Calculated properties

In experiments on CsBr (Pm-3m), the formation enthalpy is -94.3 kcal/mol, or -2.04 eV/atom (CsCl type, 298 K).
Q: What does LDA give for CsCl-type CsBr (Pm-3m)?
A: The formation energy is -2.3 eV/atom.

Task: estimate the LAK result for tetragonal LiCuH2 (#123).
Answer: formation energy -0.1 eV/atom

Task: estimate the MACE-MPA-0 (machine-learned potential) result for Al2NiCu (Fm-3m).
Answer: formation energy -0.4 eV/atom

Task: estimate the PET-OMat-S (machine-learned potential) result for monoclinic GePdNi2Si4 (#6).
Answer: formation energy -0.2 eV/atom

Task: estimate the PBE result for RbTaO3 (Pm-3m).
Answer: formation energy -2.6 eV/atom

When Al4C3 (R-3m) is measured, the formation enthalpy is -209 kJ/mol, or -0.309 eV/atom (298 K).
Task: estimate the PBE result for rhombohedral aluminium carbide.
Answer: formation energy -0.2 eV/atom

Task: estimate the PBEsol result for tetragonal BiVO3 (#99).
Answer: formation energy -1.8 eV/atom

Q: What does PW91 give for a 2D sheet of TiHf2S4Se2 (remark: doubtful: it includes the strain energy of another functional's geometry)?
A: The formation energy is -1.4 eV/atom.

When BaZrO3 (Pm-3m) is measured, the formation enthalpy is -423.2 kcal/mol (298 K).
Q: What does MACE-MPA-0 (machine-learned potential) give for BaZrO3 (P63/mmc)?
A: The formation energy is -3.0 eV/atom.

Q: What does PBEsol give for cubic Fe2RuZn (#225)?
A: The formation energy is 0.2 eV/atom.

Task: estimate the PET-OMat-S (machine-learned potential) result for trigonal MnRuCo2Pb2 (#164).
Answer: formation energy 0.4 eV/atom

Task: estimate the r2SCAN result for tetragonal NaBi2NbO6 (#99) (remark: doubtful: it includes the strain energy of another functional's geometry).
Answer: formation energy -1.9 eV/atom

Q: What does PBE give for orthorhombic VNiSn (#63)?
A: The formation energy is -0.1 eV/atom.

Task: estimate the r2SCAN+D3(BJ) result for LiHgP (F-43m).
Answer: formation energy -0.4 eV/atom

Task: estimate the PBE+D3(BJ) result for trigonal ordered SnS1.5Se0.5 (#164) (remark: doubtful: it relaxed to a cell whose proportions differ from the given one's by over 8%).
Answer: formation energy -0.2 eV/atom

Task: estimate the PBE result for orthorhombic CsAu2Br3 (#63).
Answer: formation energy -0.7 eV/atom